Computed values

vanadium iron molybdenum boride (VFeMo$_6$B$_8$) [Cm] by BEEF-vdW (remark: doubtful: it includes the strain energy of another functional's geometry) => mixing energy relative to VMo$_3$B$_4$ and FeMo$_3$B$_4$ in the Pm structure 1.743 meV atom⁻¹